Computed values

| formula | case | method | remark | Si-H bond length in the transition state (breaking bond) [angstrom] | magnitude of the imaginary frequency at the transition state in the rigid-slab approximation [cm-1] | q_ads(TS), net Bader charge [e] | zero-point energy contribution to the forward activation barrier [eV] |
|---|---|---|---|---|---|---|---|
| Si₂H₆* → SiH₃SiH₂* + H* on Co/Si-terminated CoSi(100) with 1.9 (EtCp) per nm² already adsorbed | slab area 1.56 × 10⁻¹⁴ cm² per cell | rev-vdW-DF2 | - | 2.75 | 388 | -0.36 | -0.09 |
| H loss from Si₃H₈* to give SiH₃SiH₂SiH₂* and H* on the Si-terminated (101̄2) facet of TaSi₂ already carrying 11.8 Si adatoms per nm² | slab area 1.53 × 10⁻¹⁴ cm² per cell | rev-vdW-DF2 | - | 1.70 | 275 | -0.21 | -0.08 |
| splitting of surface-bound SiHBr₃ into surface-bound SiBr₃ and one hydrogen adatom on the molybdenum/silicon-terminated (110) face of tetragonal MoSi₂ | - | rev-vdW-DF2 | it probably has a faster way to split; the saddle is mainly another motion than the bond's breaking | 2.54 | 16 | -0.88 | -0.05 |
| the reaction Si2H6* → SiH3SiH2* + H* on Ru(0001) precovered with 2.5 acac per nm² | 1.59 nm² cell, acac: acetylacetonate | rev-vdW-DF2 | - | 2.13 | 351 | 0.41 | -0.05 |